Calculated properties

r²SCAN+rVV10 run on Re3Te2Cl5 [I-4] finished: density = 6.33 g/cm³, energy above competing phases = 45 meV/atom, cohesive energy = 4.19 eV/atom
DFT-r2SCAN run on Pb2Pd3S2 [C2/m] finished: density = 8.94 g/cm³, energy above competing phases = 13 meV/atom, cohesive energy = 3.89 eV/atom, states at Fermi level = 0.28 per eV per atom [lab value: Pb2Pd3S2 (laflammeite, monoclinic): density = 9.41 g/cm³ (natural mineral, calculated from X-ray cell)]